PBEsol at r2SCAN's lattice gives the Mg–H complex (Mg_Si–H_i) in β-silicon nitride [P63/m] (charge state -1, C1 symmetry) (remark: further local modes may be missing) a length of the defect's H-N bond of 1.065 Å and a H···A distance (A = nearest acceptor faced by the defect H, here N) of 1.694 Å.
DFT-r2SCAN gives F trapped at a vacancy of N in TaN [P-62m] (F next to 5 Ta) (remark: rough, from a coarse k-mesh) a defect relaxation volume of 3.8 Å³.